Simulation summary

Task: estimate the r2SCAN meta-GGA result for a complex of interstitial lithium and phosphorus substituting for nitrogen in wurtzite gallium nitride (P63mc) (q = +1) (remark: such values missed their lab check, which had only other elements).
Answer: ΔE_B(Ga 2p) relative to the perfect crystal (initial state, mean of 2 atoms 1.9 Å from the defect centre) 0.79 eV, initial-state Ga 2p core-level binding energy shift relative to the pristine crystal for an atom 2.6 Å from the defect center 0.76 eV, initial-state Ga 2p core-level binding energy shift relative to the pristine crystal for an atom 2.9 Å from the defect center 0.71 eV, initial-state Ga 2p core-level binding energy shift relative to the pristine crystal for an atom 3.0 Å from the defect center 0.44 eV, initial-state Ga 2p core-level binding energy shift relative to the pristine crystal for an atom 3.3 Å from the defect center 0.42 eV and ΔE_B(Ga 2p) relative to the perfect crystal (initial state, mean of 2 atoms 3.5 Å from the defect centre) 0.57 eV